Compound & Case & Method & Zero-point correction to the activation barrier (from the adsorbed state) [eV] & Zero-point correction to the transition-state energy (relative to the separated reactants) [eV] & Zero-point correction to the adsorption energy before reaction [eV] & Zero-point correction to the reaction energy (from the separated reactants to the product) [eV] \\
\hline
Si(111):H with one H per top Si & etch step (*Si)2SiCl2 + HCl(g) → (*Si)SiCl3 + *SiH (HCl breaking the Si-Si back bond; once the site has reacted with 1 HCl), 1.15 nm² surface cell & r2SCAN+rVV10 & -0.07 & -0.03 & 0.04 & 0.07 \\